First-principles data

Calculations on a Ga atom (bonded to 4 O; 2.90 Å from the defect) at an O vacancy holding one H (charge +1; as H on metal; the missing O was bonded to 2 Ga and 1 Zn; nearest metals Ga at 1.8 Å, Zn at 1.8 Å, Ga at 2.9 Å, Zn at 3.8 Å and Ga at 3.9 Å) in InGaZnO₄ (amorphous) with r2SCAN (remark: such values missed their lab check; a learned potential made the glass) yield a ⁷¹Ga QCC (C_Q) of 28.7 MHz and a η (EFG) of 0.74.